GaAl6As6Sb (space group R3m) | r2SCANh | calculated widest band gap in the vicinity of the Fermi level: 1.124 eV | calculated occupied-unoccupied gap: 1.124 eV
Ba2Mg4Sn3Sb (space group P-4m2, no. 115), Ge substituting for Sb, 1/4 substitution | BEEF-vdW (remark: doubtful: it includes the strain energy of another functional's geometry) | substitution energy: 0.44 eV
ordered InTe0.5Se0.5 (space group P-3m1, no. 164) | evGW0@r2SCAN | calculated lowest direct bandgap: 1.159 eV
VNi14Ge (space group P4/mmm, no. 123), neutral Ni vacancy defect (site 3 of 5), 32-atom cell, μi = μi(pure element) | mBEEF (remark: doubtful: it includes the strain energy of another functional's geometry) | energy of formation: 1.60 eV
permingeatite (Cu3SbSe4), vanadium substituting for Sb, 1/4 substitution | PBEsol | substitution energy: -0.92 eV
EuF3 (space group Pnma), (010) surface, 10.5 Å film | r2SCAN | calculated electronic band gap: 0.57 eV
RbLiCdS2 (010) surface (space group C2/m, no. 12), t_film = 8.4 Å | r2SCAN | electron affinity χ: 2.46 eV
BaOsFeO6 (space group P312, no. 149) | HSE06 (remark: doubtful: the run may have ended in a false, metastable or unconverged electronic or spin state) | maximum local spin moment: 1.242 Bohr magnetons